Computed values

Na10CaIn8TiS20 (P2) by derived from DFT (r²SCAN) -> r²SCAN bandgap before the G₀W₀ correction 1.55 eV
AsK3S3Te (Pnma), start: r²SCAN by derived from DFT (r²SCAN) -> r²SCAN bandgap before the G₀W₀ correction 2.06 eV
tungstia (WO3) (P6mm) by derived from DFT (r²SCAN) -> r²SCAN bandgap before the G₀W₀ correction 2.72 eV
alumotantite (aluminum orthotantalate) by derived from DFT (r²SCAN) -> r²SCAN bandgap before the G₀W₀ correction 3.90 eV
F6HgPb2 (Cmce) by derived from DFT (r²SCAN) -> r²SCAN bandgap before the G₀W₀ correction 3.11 eV
RbSc3In3(NO2)F20 (Pm), start: r²SCAN by derived from DFT (r²SCAN) -> r²SCAN bandgap before the G₀W₀ correction 3.39 eV
PbSnS3 (Pnma), start: r²SCAN by derived from DFT (r²SCAN) -> r²SCAN bandgap before the G₀W₀ correction 1.21 eV
BeCN2 (R-3m) by derived from DFT (r²SCAN) -> r²SCAN bandgap before the G₀W₀ correction 2.91 eV
ScAl(OH)2F4 (Imma) by derived from DFT (r²SCAN) -> r²SCAN bandgap before the G₀W₀ correction 5.77 eV
LiLu2N8NaO24 (P1) by derived from DFT (r²SCAN) -> r²SCAN bandgap before the G₀W₀ correction 3.65 eV
AlBrF4 (P21/c) by derived from DFT (r²SCAN) -> r²SCAN bandgap before the G₀W₀ correction 2.80 eV
Mg5Ni2O8 (Immm), start: r²SCAN by DFT (r²SCAN) -> r²SCAN bandgap before the G₀W₀ correction 0.88 eV
spinel manganous ferrite, start: r²SCAN by DFT (r²SCAN) -> r²SCAN bandgap before the G₀W₀ correction 0.18 eV
ZnGe2(NH3)2(CH3)2S4 (I212121), start: r²SCAN by derived from DFT (r²SCAN) -> r²SCAN bandgap before the G₀W₀ correction 3.41 eV
FeMn2O6Ru (R3), start: r²SCAN by DFT (r²SCAN) -> r²SCAN bandgap before the G₀W₀ correction 0.33 eV
Mn3Fe4F18 (I-43m), start: r²SCAN by DFT (r²SCAN) -> r²SCAN bandgap before the G₀W₀ correction 1.81 eV
Ag4F4K3N4NaO12 (Pm) by derived from DFT (r²SCAN) -> r²SCAN bandgap before the G₀W₀ correction 2.04 eV
F6GeTi (R-3), start: r²SCAN by derived from DFT (r²SCAN) -> r²SCAN bandgap before the G₀W₀ correction 4.04 eV
O4TcTi (I41md), start: r²SCAN by DFT (r²SCAN) -> r²SCAN bandgap before the G₀W₀ correction 0.49 eV
NiO (Fm-3m), start: r²SCAN by DFT (r²SCAN) -> r²SCAN bandgap before the G₀W₀ correction 2.32 eV
CaNNa21O37Zr12 (Cm) by derived from DFT (r²SCAN) -> r²SCAN bandgap before the G₀W₀ correction 3.01 eV
Cs7S12Sc4V (P3m1), start: r²SCAN by derived from DFT (r²SCAN) -> r²SCAN bandgap before the G₀W₀ correction 1.74 eV
K5Ag6TbCu2F32 (C2) by derived from DFT (r²SCAN) (remark: 4f levels left out) -> r²SCAN bandgap before the G₀W₀ correction 1.88 eV
bismuth nickel oxide (BiNiO3) (R3), start: r²SCAN by DFT (r²SCAN) -> r²SCAN bandgap before the G₀W₀ correction 0.82 eV
(NH4)3NaLiAl7SnF30 (P1), start: r²SCAN by derived from DFT (r²SCAN) -> r²SCAN bandgap before the G₀W₀ correction 5.67 eV
CsS4Ta (Cm), start: r²SCAN by derived from DFT (r²SCAN) -> r²SCAN bandgap before the G₀W₀ correction 1.57 eV
F18H3Li2NaTi3 (P1) by derived from DFT (r²SCAN) -> r²SCAN bandgap before the G₀W₀ correction 5.03 eV
Bi2O6Te (Cmce) by derived from DFT (r²SCAN) -> r²SCAN bandgap before the G₀W₀ correction 2.04 eV
FeO4Os (P21212), start: r²SCAN by DFT (r²SCAN) -> r²SCAN bandgap before the G₀W₀ correction 0.34 eV
CsF2Hg (P4/mmm) by derived from DFT (r²SCAN) -> r²SCAN bandgap before the G₀W₀ correction 2.23 eV
Cs4Ag2WSiS8 (C2), start: r²SCAN by derived from DFT (r²SCAN) -> r²SCAN bandgap before the G₀W₀ correction 1.43 eV
PdPtS2 (R-3) by derived from DFT (r²SCAN) -> r²SCAN bandgap before the G₀W₀ correction 0.59 eV